Calculated properties

* hexagonal GaIrFe in P6̄2m, neutral vacant Fe site, 27-atom supercell: PBEsol N(E) within ~0.4 eV of EF 0.677 states/eV per atom, spin polarization near EF -19.47 %, net spin magnetic moment per cell 23.22 μ_B, maximum local spin moment 2.768 μ_B
* tetragonal InAu₂ in I4/mmm, Ni substitutional on Au, 1/18 substitution: PBEsol energy of substitution 0.49 eV
* tetragonal CoSc₄ in I4/m, (101) slab, film thickness 5.9 Å: r2SCAN N(E) within ~0.2 eV of EF 1.216 states/eV per atom
* CsH in P63/mmc, (10-10) surface, 14.9 Å film: SCAN (remark: doubtful) computed band gap 2.08 eV; vs experiment: CsH (Fm-3m): band gap 4.4 eV (at zero pressure)
* tetragonal Al₄Ag in I4/m, Pb substitutional on Al (site 1 of 2), 1/32 substitution: PBEsol cell parameter a 6.407 angstrom, cell length c 4.082 angstrom, ⟨dNN⟩ (dopant site, 12-fold coordination) 3.002 angstrom, relative variation of the volume per atom 2.326 %
* monoclinic Zn₂Mg₂SrO₅ in C2/m: PBEsol average volume per atom 11.3 A^3/atom
* rhombohedral cesium hexafluoroiodate(V) (CsIF₆) in R3̄, (112̄0) slab, film thickness 8.1 Å: PBEsol electron affinity 3.49 eV
* monoclinic In₂Au₃Pt in C2/m, (100) slab, film thickness 19.0 Å: HSE06 computed band gap 0.00 eV